Computed values

compound	symmetry	system	functional	remark	electron effective mass m* [mₑ]
Ga₅Al₂N₅P₂	#8	-	DFT (r2SCAN)	-	0.20
Li₂SeO₄	#91	-	DFT-PBEsol	-	0.78
Cs₂Cu₂Cd₂Se₃S	#8	-	vdW-DF2	-	0.28
FrAg₂CuTe₂	#12	-	DFT (r2SCAN)	-	0.41
InAl₂P₂As	#8	-	LAK	doubtful	0.36
MgZnPb₄Sn₄Te₁₀	#6	-	DFT-PBEsol	doubtful: the gap is so narrow that the bands may be inverted	0.12
Bi₅SbSe₂Te₇	#8	-	HISS	-	0.12
SrMnF₆	#166	-	DFT-PBEsol	-	4.60
KBaHgSb	#216	-	TM	-	0.22
AuGaBrI₃	#1	2D sheet, 1L	DFT (LDA)	-	1.62
K₅AuI₄	#139	-	DFT-PBEsol	-	0.64
Mo₂SeTe₃	#8	2D sheet, thickness of 2 layers	HISS	-	0.58